DFT results

| formula | space group | functional | result |
|---|---|---|---|
| Ti2Pd2SnGe | Pm | DFT (r2SCAN) | mean Bader basin volume (Ti) 11.2 Å³; mean Bader basin volume (Pd) 22.1 Å³; mean Bader basin volume (Sn) 23.4 Å³; mean Bader basin volume (Ge) 20.4 Å³ |
| CdRb2Br3Cl | Immm, #71 | r2SCAN+rVV10 | mean Bader basin volume (Rb) 29.8 Å³; mean Bader basin volume (Cd) 15.9 Å³; mean Bader basin volume (Br) 41.9 Å³; mean Bader basin volume (Cl) 30.2 Å³ |
| Pt6PdFe5 | Cmmm, #65 | DFT (r2SCAN) | mean Bader basin volume (Fe) 10.0 Å³; mean Bader basin volume (Pd) 14.3 Å³; mean Bader basin volume (Pt) 17.6 Å³ |
| HfZr2Fe2Pd2As4 | Pm | DFT (r2SCAN) | mean Bader basin volume (Hf) 13.9 Å³; mean Bader basin volume (Zr) 14.0 Å³; mean Bader basin volume (Fe) 12.8 Å³; mean Bader basin volume (Pd) 18.7 Å³; mean Bader basin volume (As) 21.9 Å³ |
| GaAuNbTi | Pmmm, #47 | DFT (r2SCAN) | mean Bader basin volume (Ti) 10.6 Å³; mean Bader basin volume (Nb) 16.3 Å³; mean Bader basin volume (Au) 22.8 Å³; mean Bader basin volume (Ga) 16.2 Å³ |
| In2RuLa5 | Pbam, #55 | DFT (r2SCAN) | mean Bader basin volume (La) 27.8 Å³; mean Bader basin volume (Ru) 34.8 Å³; mean Bader basin volume (In) 41.4 Å³ |
| PbH2F4 | Fddd, #70 | DFT (r2SCAN) | mean Bader basin volume (Pb) 20.6 Å³; mean Bader basin volume (H) 0.9 Å³; mean Bader basin volume (F) 16.9 Å³ |
| AgIrK2H6 | P-3m1, #164 | DFT (r2SCAN) | mean Bader basin volume (K) 22.6 Å³; mean Bader basin volume (Ir) 18.7 Å³; mean Bader basin volume (Ag) 26.9 Å³; mean Bader basin volume (H) 9.9 Å³ |
| Ni2ZnSn | Fm-3m | DFT (r2SCAN) | mean Bader basin volume (Ni) 12.7 Å³; mean Bader basin volume (Zn) 11.8 Å³; mean Bader basin volume (Sn) 16.5 Å³ |
| Ag2BaCl6 | Immm, #71 | r2SCAN+rVV10 | mean Bader basin volume (Ag) 16.5 Å³; mean Bader basin volume (Ba) 25.9 Å³; mean Bader basin volume (Cl) 28.2 Å³ |
| YO4N | Aem2, #39 | r2SCAN+rVV10 | mean Bader basin volume (Y) 12.6 Å³; mean Bader basin volume (N) 5.5 Å³; mean Bader basin volume (O) 13.4 Å³ |
| Y2CaS4 | Pnma, #62 | DFT (r2SCAN) | mean Bader basin volume (Ca) 13.8 Å³; mean Bader basin volume (Y) 14.4 Å³; mean Bader basin volume (S) 30.9 Å³ |
| PtNaCl5 | C2/c, #15 | r2SCAN+rVV10 | mean Bader basin volume (Na) 10.2 Å³; mean Bader basin volume (Pt) 14.4 Å³; mean Bader basin volume (Cl) 27.7 Å³ |
| Ba(SCN)Cl | P21/m | DFT (r2SCAN) | mean Bader basin volume (Ba) 26.2 Å³; mean Bader basin volume (C) 11.3 Å³; mean Bader basin volume (N) 19.3 Å³; mean Bader basin volume (S) 28.5 Å³; mean Bader basin volume (Cl) 32.1 Å³ |
| SrAg2Cs2I6 | C2/m, #12 | r2SCAN+rVV10 | mean Bader basin volume (Cs) 43.9 Å³; mean Bader basin volume (Ag) 25.0 Å³; mean Bader basin volume (Sr) 20.3 Å³; mean Bader basin volume (I) 55.3 Å³ |
| ZrCu2Al4 | P21/m | DFT (r2SCAN) | mean Bader basin volume (Zr) 15.8 Å³; mean Bader basin volume (Cu) 24.5 Å³; mean Bader basin volume (Al) 10.6 Å³ |
| Ag6F5 | C2/m | DFT (r2SCAN) | mean Bader basin volume (Ag) 16.6 Å³; mean Bader basin volume (F) 11.7 Å³ |
| PtCoSr3O6 | C2/c, #15 | r2SCAN+U | mean Bader basin volume (Sr) 15.9 Å³; mean Bader basin volume (Co) 11.1 Å³; mean Bader basin volume (Pt) 11.8 Å³; mean Bader basin volume (O) 13.1 Å³ |
| Zr3YC2S2 | P3m1, #156 | DFT (r2SCAN) | mean Bader basin volume (Y) 14.1 Å³; mean Bader basin volume (Zr) 12.8 Å³; mean Bader basin volume (C) 16.2 Å³; mean Bader basin volume (S) 22.6 Å³ |
| SnLa4As2S | P2/m, #10 | r2SCAN+rVV10 | mean Bader basin volume (La) 23.6 Å³; mean Bader basin volume (Sn) 41.4 Å³; mean Bader basin volume (As) 35.6 Å³; mean Bader basin volume (S) 32.1 Å³ |
| C5H5N3OS | P21/c | r2SCAN+rVV10 | mean Bader basin volume (C) 9.0 Å³; mean Bader basin volume (H) 4.8 Å³; mean Bader basin volume (O) 17.8 Å³; mean Bader basin volume (N) 16.2 Å³; mean Bader basin volume (S) 25.9 Å³ |
| KCs3Te2O8 | P-3m1, #164 | DFT (r2SCAN) | mean Bader basin volume (Cs) 36.2 Å³; mean Bader basin volume (K) 19.3 Å³; mean Bader basin volume (Te) 13.1 Å³; mean Bader basin volume (O) 19.9 Å³ |
| BaCr2(SeO3)4 | P-1 | r2SCAN+U | mean Bader basin volume (Ba) 24.6 Å³; mean Bader basin volume (Cr) 7.8 Å³; mean Bader basin volume (Se) 15.5 Å³; mean Bader basin volume (O) 14.3 Å³ |
| Ga3Ca7N2 | Cmmm, #65 | DFT (r2SCAN) | mean Bader basin volume (Ca) 15.2 Å³; mean Bader basin volume (Ga) 43.4 Å³; mean Bader basin volume (N) 20.0 Å³ |